crystal, symmetry, case, functional, remark, result
amorphous indium zinc oxide with an atomic In:Zn ratio of 1:1, -, "Zn atom (bonded to 5 O; to 4 O without the defect; 2.78 Å from the defect) at interstitial H (charge +1; as a hydroxyl; nearest metals In at 2.5 Å, In at 2.7 Å, In at 2.7 Å, Zn at 2.8 Å and Zn at 2.9 Å)", r2SCAN, such values missed their lab check; a learned potential made the glass; includes a lasting rearrangement of the glass, ⁶⁷Zn quadrupole coupling constant (C_Q) 22.3 MHz; asymmetry parameter η of the electric field gradient tensor 0.81
the reaction Ti(Cp)* + H* → Ti* + CpH* on Si-terminated TiSi(210) (axes b < c < a), -, -, harmonic transition-state theory on optB88-vdW//rev-vdW-DF2, "the same calculation in rev-vdW-DF2 missed its lab check on barriers; only an estimate, as no saddle converged", "log₁₀(k_−1/s⁻¹), reverse step, per site with θ = 1 for each reacting adsorbate, T = 300 °C 9.5"
gaseous Mo(NtBu)(NH2)2, -, name: diamido(tert-butylimido)molybdenum, binary-encounter-Bethe (BEB) theory on Hartree-Fock orbitals with an ωB97M-V threshold, not checked against measurements; Hartree-Fock's electronic state may differ from DFT's; a ground state's spin is unsure, "k_ion (Maxwellian electrons, kBT = 2 eV) 1.7e-15 m³/s; k_ion (Maxwellian electrons, kBT = 3 eV) 8.2e-15 m³/s; k_ion (Maxwellian electrons, kBT = 5 eV) 3.9e-14 m³/s; k_ion (Maxwellian electrons, kBT = 10 eV) 1.7e-13 m³/s"
amorphous In-Zn oxide (In:Zn = 1:3), -, "O atom (bonded to 3 In and 1 Zn at 1.98 to 2.40 Å), defect-free, quenched sample 1", LAK on r2SCAN geometries, such values missed their lab check; a learned potential made the glass, C_Q(¹⁷O) -0.95 MHz
gaseous HfEtCl, -, name: chloro(ethyl)hafnium, ωB97M-V//ωB97X-D3(BJ), the spin-orbit correction may lower a closed shell slightly too much, ground-state multiplicity 1
gas-phase ligand exchange Si(CH3)3(N(CH3)2) + BH3 → SiH(CH3)3 + BH2N(CH3)2, -, -, PBE0-D3(BJ)//ωB97X-D3(BJ), not checked against measurements, enthalpy change of the reaction at 298 K -116.8 kJ mol⁻¹
wurtzite GaN, -, "O_i, ground-state configuration along the migration path", HSE06, a rival form or path lies close; not checked against measurements, defect relaxation volume for q = 0 10.4 Å3
the gas-phase dissociative ionization e⁻ + (CF3)2CO → CF3C(O)CF2 + F⁺ + 2 e⁻, -, parent molecule: hexafluoroacetone, PBE0-D3(BJ)//ωB97X-D3(BJ), -, 0 K thermochemical threshold energy 21.92 eV
clean TiN(100) surface, -, "reaction Ru(EtCp)2 → C14H17Ru* + H* (by C-H scission, on the surface's metal atoms; Ru(EtCp)2 = bis(ethylcyclopentadienyl)ruthenium) at a full inhibitor layer of hexamethyldisilazane (bound by SiMe3(NHSiMe3) → Si2C6H18N* + ½ H2; 1.7 per nm²), less one molecule per cell,, 1.78 nm² surface unit cell, gas-phase pressure of 10 Pa", transition-state theory on optB88-vdW//r2SCAN+rVV10, "not checked against measurements; assumes that the H is carried off; from a constrained structure, not a true saddle; its electronic state is in doubt; other bonds change too; with estimated vibrations", "log10 of net reaction events per site per second at 150 °C, disregarding competing reactions 2.0; log10 of net reaction events per site per second at 250 °C, disregarding competing reactions 3.3; log10 of net reaction events per site per second at 350 °C, disregarding competing reactions 2.7"
F-43m InAs host with germanium incorporated at 3.12% of the arsenic lattice positions (5.6×10²⁰ cm⁻³), -, "periodic dopant array, charge state q = 0, cell fixed to the undoped r2SCAN+rVV10 lattice, no SOC", TASK on r2SCAN geometries, not checked against measurements, "depth of the Fermi level below the VBM (pristine host, same hole density, compensating jellium) 0.187 eV"
amorphous phase of InGaZnO4 (3 K/ps quench), -, "O atom (bonded to 2 Ga and 2 Zn at 1.93 to 2.06 Å), quenched, defect-free, sample ID 4", HSE06 on r2SCAN geometries, such values missed their lab check; a learned potential made the glass, C_Q(¹⁷O) 3.18 MHz
gaseous SiCl, -, name: chlorosilylidyne radical, binary-encounter-Bethe (BEB) theory on Hartree-Fock orbitals with an ωB97M-V threshold, not checked against measurements, electron energy at the peak of the ionisation cross section 57 eV
Al, Fm-3m, "cleavage through a sheet of Cd on Al sites in the (111) plane, 3.63 Cd per nm² or 1 per 4 primitive cells of the plane, neutral cell, cut between atomic planes 2.30 Å apart", r2SCAN, -, unrelaxed E_sep (opening δ = 0.25 Å) 0.134 J/m2; unrelaxed E_sep (opening δ = 0.45 Å) 0.344 J/m2; unrelaxed E_sep (opening δ = 0.65 Å) 0.564 J/m2; unrelaxed E_sep (opening δ = 0.9 Å) 0.802 J/m2; unrelaxed E_sep (opening δ = 1.4 Å) 1.140 J/m2; unrelaxed E_sep (opening δ = 2.2 Å) 1.410 J/m2
interstitial O in amorphous In-Ga-Zn-O with an In:Ga:Zn atomic ratio of 4:1:1, -, averaged across sites, DD-PBE0, "a learned potential made the glass; not checked against measurements, and a related check on crystals missed", (0/2−) level's depth below the conduction band minimum 1.04 eV; (0/2−) level relative to the valence band maximum 1.95 eV
methylated amorphous SiO2 with 2.8 × 10¹⁴ Si-CH3/cm² and 1.4 × 10¹⁴ OH/cm² (SiOCH model), -, "reaction O-H* + RuCp2 → O-Ru(C5H5)* + CpH (RuCp2 = bis(cyclopentadienyl)ruthenium), in-plane cell area 1.45 nm²", HSE06-D3(BJ)//r2SCAN+rVV10, r2SCAN+rVV10 missed its lab check on barriers; a lower path may exist; one patch of a glass that a learned potential made; the slab may have a lower form, activation energy from the adsorbed state 2.30 eV; apparent barrier (transition state vs. separated reactants) 1.46 eV
electron-induced loss of a singly charged iodine cation from gas-phase GaI3 leaving neutral GaI2 and 2 free electrons, -, -, CCSD(T)//ωB97X-D3(BJ), not checked against measurements, 0 K thermochemical threshold energy 13.02 eV